Task: estimate the HSE06+D3(BJ) result for ZrVTe4 (P2/m).
Answer: computed band-gap energy 0.00 eV

Task: estimate the HSE12s result for a (100) film of La3Ir (about 11 Å thick).
Answer: computed band-gap energy 0.00 eV

Task: estimate the GAM result for the (100) surface of CaAg2Ga2 (P4/nmm) (8.6 Å film).
Answer: computed band-gap energy 0.00 eV

Task: estimate the PBEsol result for orthorhombic MnPd4Cu3Ni (Fmm2, orthorhombic).
Answer: computed band-gap energy 0.00 eV